We ran r2SCAN on r2SCAN+rVV10 geometries on a surface Mo atom (bonded to 10 Mo, and to 2 Cl of the adsorbate; 0.1 Å above the adsorbate-free surface's top heavy atom) beside reacted GaCl3 (split into Ga (on Mo) and 3 × Cl (on Mo)) on clean Mo(110) surface (coverage 0.89 per nm²) (remark: other products may be lower) and found that its Bader charge of Mo (ground state) is 0.26 e and its Bader charge of Mo (with the core hole, counting its charge) is -0.15 e.